{"formula": "gaseous Ga(CF3)", "case": "name: (trifluoromethyl)gallium", "xc": "ωB97M-V//ωB97X-D3(BJ)", "ionisation energy (vertical) [eV]": 9.18}